DFT results

compound & system & theory & remark & result \\
\hline
amorphous In-Ga-Zn oxide (In:Ga:Zn = 3:2:1) & O atom (bonded to 3 In and 1 Ga; 2.99 Å from the defect) at interstitial H (charge -1; as a hydroxyl; nearest metals In at 2.6 Å, Zn at 2.6 Å, In at 2.7 Å, Ga at 2.8 Å and Ga at 3.0 Å) & HSE06 on r2SCAN geometries & such values missed their lab check; a learned potential made the glass; it may ionize in a larger cell; metals trap two of the electrons, and in HSE06 such forms are almost never as stable as charge +1 & quadrupole coupling C_Q of ¹⁷O 2.44 MHz \\
bixbyite Dy2O3 & Na_Dy center, on the 8a site with 6 O neighbours at a mean 2.28 Å & DD-RSH-CAM & - & distance from the Na atom to its nearest neighbour, O (charge +3) 2.15 Å; displacement of the Na atom from the lattice site (charge +3) 0.60 Å; distance from the Na atom to its nearest neighbour, O (charge +2) 2.16 Å; displacement of the Na atom from the lattice site (charge +2) 0.58 Å; distance from the Na atom to its nearest neighbour, O (charge -1) 2.33 Å; displacement of the Na atom from the lattice site (charge -1) 0.15 Å \\